Calculated properties

compound & case & theory & remark & theoretical mean energy of the minority-spin Pb s level in the gap (above the valence band edge) [eV] & theoretical bottom of the minority-spin Pb s level in the gap (above the valence band edge) [eV] & theoretical top of the minority-spin Pb s level in the gap (above the valence band edge) [eV] & filling of the minority-spin Pb s level in the gap [%] & share on Pb of the minority-spin Pb s level in the gap [%] \\
\hline
InGaZnO4 (R3m) doped with lead to 7.7×10²⁰ atoms/cm³ (6.25% of the indium sites) & crystal with separate Ga and Zn layers, neutral dopants in a periodic supercell, undoped r2SCAN lattice parameters, without SOC & TASK on r2SCAN geometries & not checked against measurements & 2.17 & 1.96 & 2.21 & 0.0 & 36 \\
β-Ga2O3 (C2/m) with Pb on 1.67% of the Ga sites (6.3×10²⁰ cm⁻³) & periodic array of neutral dopants, site beside 6 O, at the undoped r2SCAN lattice, site symmetry m, no spin-orbit coupling & TASK on r2SCAN geometries & not checked against measurements; another form is close in energy, and other methods may prefer it & 3.11 & 3.02 & 3.13 & 0.0 & 40 \\